Crystal	Space group	Theory	Remark	Energy of mixing from NbW3Se8 and NbW3S8 in the Pm structure [meV/atom]
monoclinic Nb1 S5 Se3 W3	Pm	PET-OMAD-S (machine-learned potential)	doubtful: it includes the strain energy of another functional's geometry	-4.409